First-principles data

C2 Mo1 Ti1 (No. 166) | r²SCAN | E_f -0.5 eV/atom
Co3NiSi4 (R3), dilute Ga solute | r²SCAN | Ga solution energy E_sol -0.09 eV | heat of solution of gallium at its solubility limit 0.20 eV | V(cell with one Ga solute) − V(pristine cell) 2.4 Å3 | enthalpy of solution at saturation relative to that from the pure element 0.29 eV
olivine-type Mg₂GeS₄ | r²SCAN | E_f -1.2 eV/atom
HfZr3Sn4O12 (P1), N on O's site | the study of a defect (r2SCAN+rVV10, against HSE06's band edges, with one trapped carrier's self-interaction removed) | defect formation energy for a midgap Fermi level, minimized over the allowed atomic chemical potentials 1.55 eV
Ba7 Bi3 K1 Se3 (No. 146) | r2SCAN+rVV10 | magnetic moment per atom 0.0 μB/atom
Al1 W9 (No. 83) | r²SCAN | E_f 0.0 eV/atom
Al7 Rh5 Sc1 (No. 44), (011) surface plane | PBEsol | surface energy per unit area 1.9 J/m^2
B2 Co1 Ni1 (No. 38) | r²SCAN | E_f -0.3 eV/atom
Al1 Be1 Cu1 Hg1 Te4 (No. 17) | r2SCAN+rVV10 | E_f -0.3 eV/atom
ScAlN2 (R-3m), neutral N vacancy | r²SCAN | change in net magnetic moment per vacancy 0.00 μB
Dy1 O4 V1 (No. 88), (114) surface plane | r²SCAN | surface energy per unit area 1.0 J/m^2
Ge1 Ir2 Ni3 Sb1 Zn4 (No. 156) | r²SCAN | cell volume per atom 14 Å^3/atom
La3WO6Cl3 (P63/m) | r2SCAN+rVV10 | E_f -3.3 eV/atom
As7 Cr8 O48 Pa1 Sn7 Ti1 (No. 5) | r2SCAN+U, from the elastic constants | longitudinal sound velocity vl (polycrystalline average) 7.75 km/s | polycrystalline transverse sound velocity 4.30 km/s | ΘD (elastic) 637 K
Ba3 O8 (No. 2) | r2SCAN+rVV10 | E_f -1.7 eV/atom
CaCu5-type YCo₅, (101̄0) surface plane | r²SCAN | surface energy per unit area 1.9 J/m^2